Calculated properties

Within rev-vdW-DF2//r²SCAN+rVV10, the reaction C2H5O* → C2H4 + O* + H* at a full inhibitor layer of ethanol (bound by EtOH → C2H5O* + ½ H2; 6.7 per nm²) on bare TiN(100) (1.78 nm² cell) (remark: r2SCAN+rVV10 missed its lab check on layers' densities and losses) is found to have an activation energy (E_act) of 2.12 eV, a ΔE_rxn to the adsorbed products of 1.67 eV, a reaction energy to the separated products of 1.90 eV and a ΔE_des (gaseous product) of 0.23 eV.

The reaction SiMe2(C2H4CF3)(NMe2) → SiMe2(C2H4CF3)* + NMe2* (SiMe2(C2H4CF3)(NMe2) = (dimethylamino)dimethyl(3,3,3-trifluoropropyl)silane) on amorphous HfO2 with 6.7 OH per nm² (1.19 nm² cell) was studied in ωB97M-V//r²SCAN+rVV10 (remark: r2SCAN+rVV10 missed its lab check on barriers; one patch of a glass that a learned potential made; other bonds change too; the saddle covers only part of the step), where its barrier height measured from the adsorbed state equals 0.90 eV and its TS energy relative to separated reactants equals -0.61 eV.